DFT results

At the B3LYP-D4/C-PCM level, the transition state in the aqueous oxidation of the Ge-Ge bond of Ge(GeH3)3-GeH3 (a cluster model of germanium) by H2SO5 (3 further explicit waters, etchant at 1 mol/L, its parts already together, one-step oxidation; at this point: 2 Ge-O bonds form, Ge-Ge breaks, O-O breaks and 2 H transfers) shows a Ge–Ge_LG distance (LG: leaving group) of 2.537 Å, a magnitude of the imaginary vibrational frequency of 539 1/cm, an interatomic distance r(Ge-O) for the developing bond of 2.709 Å and a ∠(incoming group···central atom–leaving group) of 55 degrees.